| compound | space group | method | remark | highest phonon wavenumber at q = 0 (without LO–TO splitting) [cm^-1] |
|---|---|---|---|---|
| ordered MgSe₀.₈Te₀.₂ | No. 160 | r²SCAN | without LO-TO splitting | 332 |